compound & case & theory & remark & areal density of contacts from the film's N to the electrode's Ru [per nm²] & shortest length of contacts from the film's N to the electrode's Ru [Å] & mean length of contacts from the film's N to the electrode's Ru [Å] & areal density of contacts from the film's Sc to the electrode's Ru [per nm²] & shortest length of contacts from the film's Sc to the electrode's Ru [Å] & mean length of contacts from the film's Sc to the electrode's Ru [Å] \\
\hline
WZ Al$_{0.67}$Sc$_{0.33}$N(0001) between (0001)-oriented ruthenium plates with no voltage across them & 8 cation planes thick, ordered alloy with zigzag chains of the rarer cation, hcp Ru strained to fit the film, abrupt single-domain model, with 2/3 N added for each outermost cation at its top interface, polarized away from the top interface, at the interface that the polarization points away from & r²SCAN+rVV10 & not checked against measurements & 25.3 & 1.87 & 2.02 & 10.9 & 3.01 & 3.47 \\